Within r²SCAN, OsBaTeO$_6$ [P312] is found to have a Ba 5p electron count per atom (filled states) of 5.9, a mean energy of the filled barium 5p states measured from the valence band edge of -12.70 eV, an Os 5d electron count per atom (filled states) of 5.5, a mean energy of the filled osmium 5d states measured from the valence band edge of -4.15 eV, a Te 5s electron count per atom (filled states) of 0.9 and a mean energy of the filled tellurium 5s states measured from the valence band edge of -10.75 eV. UY$_2$Sr$_3$N$_6$ [C2/m] was studied in r²SCAN, where its Y 4d electron count per atom (filled states) equals 1.5, its mean energy of the filled yttrium 4d states measured from the valence band edge equals -1.54 eV, its U 6d electron count per atom (filled states) equals 2.0, its mean energy of the filled uranium 6d states measured from the valence band edge equals -2.14 eV, its U 5f electron count per atom (filled states) equals 2.6 and its mean energy of the filled uranium 5f states measured from the valence band edge equals -0.91 eV.